Calculated properties

r2SCAN+rVV10 predicts that Mg₂ScTaO₆ (R32) has an atomic volume of 11 Å^3/atom.

r2SCAN+rVV10 gives Ba₂PdTe₄ (Immm) an E_f of -1.2 eV per atom.

r²SCAN gives AgAuZn2 (Fm-3m) an E_f of -0.2 eV per atom.

r2SCAN+rVV10 gives LaIrSi₂P (I4mm) a decomposition energy ΔEd (compound minus competing phases) of 106 meV per atom and a total density of states (TDOS) at EF of 0.28 per eV per atom.

r²SCAN predicts that OsReO₆ (P4/mmm) has an atomic volume of 13 Å^3/atom.

r²SCAN gives HgMoO₄ (C2/c) an E_f of -1.6 eV per atom.

r²SCAN gives Rh₅CdZnIn₃₇ (P4) an E_f of -0.2 eV per atom.

HSE06+D3 predicts that AgHgNO₃ (P2₁/m) has a calculated band gap Eg of 2.4 eV.

r2SCAN+rVV10 gives CsYTe₂ (R-3m) a total (electronic + ionic) dielectric constant used for polaron modeling of 11.3.

r²SCAN gives Cs₂ThO₃ (C2/m) an atomic volume of 22 Å^3/atom.

an optimally tuned hybrid (PBE-based, with a spin-orbit correction) gives Na₅S₂Br (P3m1) a min. direct gap minus Eg (optimally tuned hybrid DFT) of 0.00 eV.

at 0 K, r2SCAN gives NaOCN (R3m) a max. clamped EO coefficient rij of 0.71 pm/V, a maximum n³r (clamped) of 3.0 pm/V and a maximum clamped electro-optic figure of merit n³r/ε (ε along the field) of 0.58 pm/V.

r2SCAN, for the best-conducting or the mean polarisation predicts that LiCu₂Si (Fm-3m) has an Epl of the lowest plasmon mode (best-conducting or average polarization) of 2.10 eV.

r²SCAN gives Rb₂Li₂HfSe₄ (C2/m) a D_calc of 4.89 g cm⁻³, a decomposition energy ΔEd (compound minus competing phases) of 7 meV per atom and a cohesive energy per atom of 3.87 eV per atom.

r²SCAN gives CaNiAu₂ (Cmcm) an atomic volume of 18 Å^3/atom.

r²SCAN gives BaBeBP2 (Pmc21) an optical transmission window width above the lowest-energy plasmon of 0.23 eV, a width of the photon-energy range with indefinite permittivity of 0.00 eV, a chroma C* of 10, a color coordinate L* of 50, a redness (a*) of -2 and a yellowness (b*) of -10.

r²SCAN predicts that Mo₂NiB₂ (Immm) has a calculated band gap Eg of 0.0 eV. In experiments on it, the band gap is 0 eV (metallic, no gap).

r2SCAN+rVV10 gives LaBi₂S₄Br (C2/m) (remark: without LO-TO splitting) an ω_max(Γ) of 297 1/cm.

r2SCAN+rVV10 gives Sr2AsI (R-3m) an E_f of -1.7 eV per atom.

r2SCAN+rVV10 predicts that YThTe₄Cl (I4mm) has a D_calc of 6.99 g cm⁻³, a decomposition energy ΔEd (compound minus competing phases) of 140 meV per atom, a cohesive energy per atom of 4.57 eV per atom and a total density of states (TDOS) at EF of 0.19 per eV per atom.

r²SCAN gives InGa2Se3 (C2/m) a calculated Kane energy EP of the lowest direct interband transition of 1.98 eV and a calculated offset of the absorption edge above Eg of 0.52 eV.

r²SCAN gives BaCN₂ (I4/mcm) (remark: with a line 84% as strong at 226 cm⁻¹) a Raman shift of the strongest line from 120 to 400 cm⁻¹ of 172 1/cm.

r2SCAN+rVV10 gives CsW₄S₈ (P-6m2) a net magnetic moment μ of 0.0 μB/atom.

r2SCAN+rVV10 predicts that ZrTeS2 (P21/m) has an atomic volume of 23 Å^3/atom.

r²SCAN gives LuBe₁₃ (Fm-3c) an atomic volume of 9 Å^3/atom.

r²SCAN gives TlCaBr₃ (Cmcm) (remark: without LO-TO splitting) an ω_max(Γ) of 212 1/cm.

HSE predicts that Sr₂TaO₃N (Immm) has an E_f of -2.6 eV per atom.

r2SCAN+rVV10 gives Na₂LiICl₄ (C2/m) an atomic volume of 23 Å^3/atom.

r2SCAN+rVV10 gives PbZrSn₅F₁₆ (Cc) a net magnetic moment μ of 0.0 μB/atom.

r²SCAN gives Al(TeO3)F (P3) a D_calc of 3.48 g cm⁻³ and a cohesive energy per atom of 4.80 eV per atom.

r²SCAN gives Na₂NiP₂ (Cmcm) a static k value of 20.

a constant relaxation time in r2SCAN with spin-orbit coupling predicts that RbNbCl₆ (F-43m) (temperature: 600, doping: 21) has a Seebeck coefficient at 600 K and an electron concentration of 10²¹ cm⁻³ in the constant relaxation time approximation of -191 μV K⁻¹ and a S (p-type, 10²¹ cm⁻³, 600 K, constant τ) of 197 μV K⁻¹.